Calculated properties

ordered Mg0.8Cd0.2S (I-4m2), point defect Tb_Cd, under the most favorable growth conditions for the defect; r2SCAN with HSE06 band edges (remark: further charges may be stable); E_form (E_F at midgap): 0.59 eV
Ba3Ca2Si2N6 (C2/c), point defect N_Si, under the most favorable growth conditions for the defect; r2SCAN with HSE06 band edges; E_form (E_F at midgap): 4.11 eV
LiTaO3 (Pnma), O vacancy, site 4c at 0.39 0.25 0.69, in the growth that favours it most; r2SCAN with HSE06 band edges (remark: further charges may be stable); E_form (E_F at midgap): -1.31 eV
Cu2BeSiSe4 (I-42m), point defect P_Si, under the most favorable growth conditions for the defect; r2SCAN with HSE06 band edges; E_form (E_F at midgap): 2.10 eV
full-Heusler Ru2TiSn, point defect Ga_Sn, under the most favorable growth conditions for the defect; r2SCAN with HSE06 band edges (remark: Its formation energy is below zero at every Fermi level, so either the crystal takes up this defect in bulk, or a competing phase that would limit it isn't listed); E_form (E_F at midgap): -0.87 eV
ordered Mg0.25Zn0.75Se (I-42m), point defect V_Mg, under the most favorable growth conditions for the defect; r2SCAN with HSE06 band edges (remark: further charges may be stable); E_form (E_F at midgap): 1.31 eV
PKU-5 (Al4B6O15), interstitial O, in the growth that favours it most; r2SCAN with HSE06 band edges; E_form (E_F at midgap): 1.02 eV
MgScGaO4 (Imma), point defect N_O, Wyckoff position 8i (0.24, 0.25, 0.0), at the chemical potential limit that most favours the defect; r2SCAN with HSE06 band edges; E_form (E_F at midgap): 2.81 eV
NaBr·2H2O (P21/c), F on O's site, site 4e at 0.22 0.01 0.72, in the growth that favours it most; r2SCAN+rVV10 with HSE06 band edges; E_form (E_F at midgap): 2.70 eV
caesium lithium sulphate (Pnma), point defect F_O, 4c site (0.04, 0.25, 0.58), most favorable growth conditions for this defect; r2SCAN with HSE06 band edges (remark: The perfect crystal gains by a distortion that a defect or a carrier set off in another calculation, so it is probably unstable at 0 K, and these numbers are for the undistorted form); E_form (E_F at midgap): 1.49 eV
orthorhombic Y2TiO5, point defect Zr_Y, 4c site (0.14, 0.25, 0.56), most favorable growth conditions for this defect; r2SCAN with HSE06 band edges (remark: further charges may be stable); E_form (E_F at midgap): -1.07 eV
RbDyO2 (R-3m), point defect Dy_i, under the most favorable growth conditions for the defect; r2SCAN with HSE06 band edges (remark: further charges may be stable); E_form (E_F at midgap): 4.63 eV